DFT results

HfTi2GeO8 (Cm) by SevenNet-0 (machine-learned potential) => cell volume per atom 12.2 Å3/atom
Y3Sc4N7 (R-3m), R-3m ordering, 14% unlike pairs by TPSS (remark: doubtful: it includes the strain energy of another functional's geometry) => total-energy difference E − E(ordered R3m) 1.476 meV per atom
CdTiO3 (R3c) by r2SCAN meta-GGA => calculated Eg 3.08 eV [experiment: CdTiO3 (phase not stated): band gap = 2.8 eV]
LiBiNb2O6 (P4/mmm) by DFT (PBE) (remark: without LO-TO splitting) => highest-frequency Γ mode without LO–TO splitting 670 cm-1
Ge2C3 (R-3m) by rVV10 => DOS within ~0.2 eV of EF 0.160 states/eV per atom
TaV3O8 (Cmmm) by DFT (PBE) (remark: doubtful: it includes the strain energy of another functional's geometry) => heat of formation -2.57 eV atom⁻¹
rhombohedral GeTe, -2.4% isotropic strain within the (0001) plane by HSE06 hybrid DFT => calculated Eg 0.22 eV [experiment: unstrained GeTe (R3m): optical gap = 0.8 eV (crystalline, approximate absorption edge, probably Burstein-shifted above the true gap)]
Ga2AsP (P21/m) by DFT (PBE) (remark: doubtful) => electron effective mass m* 0.18 m₀